DFT-r2SCAN run on SnPbSr2O6 [I4/m, No. 87], P = 6 GPa finished: hole mass (harmonic mean over directions) = 0.961 m_e
DFT-PBEsol run on TiTa5C6 [Cmmm, No. 65] finished: formation energy = -0.75 eV per atom
DFT-PBEsol run on CuRh [P-6m2, No. 187] (remark: doubtful) finished: spin polarisation near the Fermi level = -23.64 %
DFT (LDA) run on In3Ga5Se8, sheet, -2% biaxial strain in its plane finished: mean distance to the nearest neighbour = 2.453 Å, height between the outermost atoms = 5.351 Å, shortest distance from In to its first shell of neighbours = 2.541 Å, longest distance from In to its first shell of neighbours = 2.692 Å
LDA (VWN) run on silver subfluoride (Ag2F) finished: density of states within about 0.2 eV of the Fermi level = 0.125 states/eV per atom
LDA+SOC run on PtSnS4 [P-3m1, No. 164] (remark: doubtful: it includes the strain energy of another functional's geometry) finished: formation energy = -0.51 eV per atom
DFT-PBEsol run on AlGa5N6 [P3m1, No. 156], -2.4% isotropic strain within the (10-10) plane finished: calculated smallest direct gap = 2.066 eV
DFT (LDA) run on beta-ZnP2O6, under uniaxial strain of +1% in the [100] direction finished: calculated smallest direct gap = 4.768 eV
PET-OMat-S (machine-learned potential) run on CrNbN2 [P3m1, No. 156] finished: volume = 12.0 Å³ per atom
DFT-PBE run on Mn2AlP2 [Cmmm] finished: density of states within about 0.2 eV of the Fermi level = 0.724 states/eV per atom, spin polarisation near the Fermi level = -3.36 %, largest spin moment on one atom = 1.827 μB
DFT-r2SCAN run on Sn2PtFeLa [I-4m2, No. 119] finished: magnetic moment = 0.58 μB per atom
DFT-r2SCAN run on CaAlMn2Bi4 [Pmm2], on the lattice of CaMgMn2Bi4 (remark: doubtful) finished: density of states within about 0.2 eV of the Fermi level = 0.387 states/eV per atom
DFT-r2SCAN run on ordered Ga0.5Al0.5As0.5Sb0.5 [P3m1, No. 156], P = 2 GPa (remark: doubtful: so small a gap may close between the k-points) finished: calculated band gap = 0.03 eV
LDA+SOC run on rock-salt NaBr [Fm-3m, No. 225], P = 3 GPa finished: electron effective mass = 0.29 electron masses
r2SCAN+SOC run on AlTi6N7 [C2/m, No. 12] (remark: doubtful: it includes the strain energy of another functional's geometry) finished: formation energy = -1.84 eV per atom
DFT-PBEsol run on ordered Sc0.5Al0.5YN2 [P-42m, No. 111] (remark: doubtful) finished: static dielectric constant = 12.6
DFT-PBEsol run on ordered AlP0.5As0.5 [Cm, No. 8] finished: formation energy = -0.50 eV per atom
DFT-PBE run on cubic TiPbO3 [Pm-3m, No. 221] finished: calculated band gap = 1.64 eV
DFT-PBEsol run on KLaTiO4 [P4/nmm], +1.6% biaxial strain in the (001) plane (remark: doubtful) finished: hole mass (harmonic mean over directions) = 5.053 m_e
PET-MAD-S 1.6 (machine-learned potential) run on InAu4Ge [P-6m2, No. 187] finished: lowest optical phonon at the zone centre (negative if imaginary) = -38.55 cm⁻¹
DFT-r2SCAN run on ordered Cs0.5Rb1.5CrF6 [P-4m2, No. 115] finished: magnetic moment = 0.22 μB per atom
DFT (LDA) run on RuWO4 [P-6m2, No. 187] finished: density of states within about 0.2 eV of the Fermi level = 0.687 states/eV per atom, spin polarisation near the Fermi level = 8.69 %, largest spin moment on one atom = 0.333 μB
rev-vdW-DF2 run on ordered GeS0.25Se0.75 [Pm, No. 6], under uniaxial strain of -1.5% in the [010] direction finished: lattice constant a = 4.435 Å, lattice constant b = 3.782 Å, lattice constant c = 10.87 Å, density = 5.098 g/cm³, mean distance to the nearest neighbour = 2.537 Å, shortest distance from Ge to its first shell of neighbours = 2.444 Å
DFT (LDA) run on Ga6PAs5 [P3m1, No. 156] finished: formation energy = -0.32 eV per atom